First-principles data

## ZnGeAs₂(110)/Ga₂AsP(112) [zincblende (110)] interface, lattice match 2
r2SCAN+rVV10 with dielectric-dependent hybrid r2SCAN band edges results
remark: not checked against measurements
ΔEv (film relative to the substrate): 0.32 eV
ΔEc (film relative to the substrate): -0.55 eV

## RbH(100)/tetragonal GeO₂(100) interface
r2SCAN+rVV10 with HSE06 band edges results
ΔEv (film relative to the substrate): 3.65 eV
ΔEc (film relative to the substrate): 3.80 eV